DFT results

Formula	Symmetry	System	Method	Remark	Result
Cu	Fm-3m	Ta-C pair (Ta on Cu's site and interstitial C), 108-site supercell, 1.98 Å apart, sharing 4 host neighbours, C beside 5 Cu	PBEsol on rescaled r2SCAN geometries	not checked against measurements	Eb (positive if bound) 0.833 eV
Al adatom on free-standing graphene with a F-passivated six-atom pore (one ring missing), one F on each of the 6 rim atoms	-	-	rev-vdW-DF2 on r2SCAN+rVV10 geometries	the same calculation in r2SCAN+rVV10 missed its lab check; a lower state that displaces an atom of the sheet isn't counted	binding strength at the deepest site, measured from the isolated atom (positive if bound) 1.07 eV; energy of the most strongly bound site measured from the adatom state on the pristine sheet 0.08 eV
Hf atom adsorbed on divacancy-defective free-standing graphene	-	-	RPBE on r2SCAN+rVV10 geometries	the same calculation in r2SCAN+rVV10 missed its lab check	binding strength at the deepest site, measured from the isolated atom (positive if bound) 6.93 eV; saddle-point energy for passing through, measured from the free-atom limit -4.96 eV; energy of the most strongly bound site measured from the adatom state on the pristine sheet -6.05 eV; energy relative to an adatom on the pristine sheet at the transition state for passing through -4.07 eV
CuAl2	I4/mcm	N-O pair (interstitial N and interstitial O), θ phase structure, 96-site supercell, 2.65 Å apart, sharing 2 host neighbours, N beside 4 Al, O beside 4 Al	PBEsol on rescaled r2SCAN geometries	not checked against measurements	Eb (positive if bound) 0.180 eV
Pt atom adsorbed on free-standing graphene containing a divacancy with 4 O-for-C substitutions around its edge	-	-	HSE06+rVV10 on r2SCAN+rVV10 geometries	the same calculation in r2SCAN+rVV10 missed its lab check	binding strength at the deepest site, measured from the isolated atom (positive if bound) 2.45 eV; saddle-point energy for passing through, measured from the free-atom limit 0.44 eV; energy of the most strongly bound site measured from the adatom state on the pristine sheet -0.85 eV; energy relative to an adatom on the pristine sheet at the transition state for passing through 2.04 eV
Ca atom adsorbed on divacancy-defective free-standing graphene	-	-	r2SCAN+rVV10	this method missed its lab check	binding strength at the deepest site, measured from the isolated atom (positive if bound) 3.34 eV; saddle-point energy for passing through, measured from the free-atom limit -0.22 eV; energy at the most stable site relative to bulk Ca -1.11 eV; relative energy of the pass-through transition state (zero: Ca atom in its bulk) 2.01 eV; energy of the most strongly bound site measured from the adatom state on the pristine sheet -2.15 eV; energy relative to an adatom on the pristine sheet at the transition state for passing through 0.97 eV
single Ni atom adsorbed on unsupported monolayer h-BN with an O-substituted B vacancy (3 rim sites occupied by O)	-	-	rev-vdW-DF2 on r2SCAN+rVV10 geometries	the same calculation in r2SCAN+rVV10 missed its lab check	binding strength at the deepest site, measured from the isolated atom (positive if bound) 0.55 eV; energy of the most strongly bound site measured from the adatom state on the pristine sheet 0.57 eV
Ca single atom on divacancy-defective freestanding h-BN monolayer	-	-	RPBE on r2SCAN+rVV10 geometries	the same calculation in r2SCAN+rVV10 missed its lab check	binding strength at the deepest site, measured from the isolated atom (positive if bound) 5.94 eV; saddle-point energy for passing through, measured from the free-atom limit -3.64 eV; energy of the most strongly bound site measured from the adatom state on the pristine sheet -6.04 eV; energy relative to an adatom on the pristine sheet at the transition state for passing through -3.74 eV